With PBEsol, we obtain for a 6-atom Ti cluster on Al(111) (lowest form found, unreacted with the surface) (remark: the same calculation in r2SCAN+rVV10 missed its lab check; a larger cell may hold a lower, longer shape; rests on an intact structure that is metastable against reacting with the surface) an energy per atom to break the cluster up completely into isolated adatoms on the surface of 1.19 eV, an energy to remove one atom from the cluster as an isolated adatom of 1.44 eV, a formation energy per atom relative to the bulk metal of 0.93 eV, an E_bind per atom, free-atom reference (positive = stable) of 4.90 eV, a ΔE of fission into supported clusters of size 4 and 2 of 1.45 eV and a ΔE of fission into supported clusters of size 3 and 3 of 0.93 eV.